Crystal & Space group & Case & Functional & Remark & Result \\
\hline
Ru-Pd compound RuPd & R$\bar{3}$m & - & DFT (r2SCAN) & - & average nearest-neighbor distance 2.702 Å; lattice parameter a 2.702 Å; unit-cell parameter c 13.42 Å; mean bond length between the Ru site and its 12 nearest neighbours 2.714 Å \\
TiAlGe (titanium aluminum germanide) & P$\bar{6}$2m & keeping the ScAlGe lattice & DFT (r2SCAN) & - & magnetic moment 0.23 μ_B/atom \\
Mg2CdZnO4 & P-4m2 & - & DFT-PBEsol & - & formation energy from the elements -1.96 eV/atom \\
SbNbO$_{4}$ & Cmc2$_{1}$ & -1.6% isotropic strain within the (001) plane & hybrid DFT (HSE06) & - & distance from Sb to its farthest first-shell neighbor 2.191 Å; (001) out-of-plane strain 1.795 % \\
ordered InP$_{0.625}$Sb$_{0.375}$ & Pm & - & DFT-PBEsol & - & bulk modulus K 55 GPa \\
Eu$_{2}$O$_{2}$Se & P$\bar{3}$m1 & -2% strain applied along the [11$\bar{2}$0] axis & DFT-PBEsol & - & mean ε$_{trans}$ 0.697 % \\
Mo$_{4}$GaGe (molybdenum gallium germanide) & P4/mmm & - & optB88-vdW & doubtful: it includes the strain energy of another functional's geometry & formation energy from the elements 0.04 eV/atom \\
Sc-Rh-Ag-Au compound ScRhAgAu & Pmmm & - & HSEsol & - & calculated bandgap energy 0.00 eV \\
La-Ca-Ni-In compound LaCaNi$_{4}$In$_{2}$ & P$\bar{6}$m2 & - & DFT-PBEsol & without LO-TO splitting & highest Γ-point phonon frequency 232 cm⁻¹ \\
CoNi7 & Fm-3m & - & TM & doubtful & density of electronic states g(E) within roughly 0.2 eV on either side of the Fermi level 1.234 states/eV per atom \\
Sc-Ru-Au compound Sc$_{3}$Ru$_{2}$Au & Cmmm & - & DFT-PBEsol & - & mean atomic volume 16.7 Å³/atom \\
Li$_{5}$PSe & P4/mmm & - & PBEsol+D3(BJ) & doubtful: it includes the strain energy of another functional's geometry & formation energy from the elements -0.94 eV/atom \\
CaNi$_{2}$As$_{2}$ (calcium nickel arsenide) & P$\bar{3}$m1 & - & DFT-PBEsol & - & formation energy from the elements -0.62 eV/atom \\
In$_{2}$AlP$_{2}$As & I$\bar{4}$m2 & - & hybrid DFT (HSE06) & - & calculated bandgap energy 1.69 eV \\
MgGa$_{2}$Te$_{4}$ (magnesium gallium telluride) & I$\bar{4}$ & - & DFT-PBEsol & - & G$_{Hill}$ 15.59 GPa; modulus of elasticity (Hill average) 39.60 GPa; elastic tensor component C$_{11}$ 40.96 GPa; elastic tensor component C$_{12}$ 17.22 GPa; elastic tensor component C$_{13}$ 25.16 GPa; elastic tensor component C$_{33}$ 44.75 GPa \\
Ru2IrNi & Pmm2 & - & DFT-PBEsol & - & Poisson's ratio from the Hill-averaged bulk and shear moduli 0.262; aggregate compressional wave velocity V$_{P}$ 6.271 km s⁻¹; transverse acoustic velocity v$_{T}$ in polycrystalline form 3.562 km s⁻¹; Debye temperature Θ$_{D}$ from the average sound velocity 503.3 K \\